Within PBE0-D3(BJ), the gas-phase reaction WF3 → WF2 + F is found to have an interatomic distance from tungsten to the fluorine atom of the leaving ligand in the reactant of 1.859 angstrom, a total Wiberg-Mayer bond order to the leaving ligand of 0.81, an inverse compliance constant of the breaking bond of 470 N/m, a Σq_Bader over the atoms of the leaving ligand, reactant state of -0.67 e and a bond snapping energy (electronic, unrelaxed fragments) of 614 kJ/mol.